Calculated properties

formula & space group & theory & energy per atom referenced to the P4322 atomic arrangement [meV/atom] \\
\hline
SiGe & R3m & PET-OMat-S (machine-learned potential) & 1.610 \\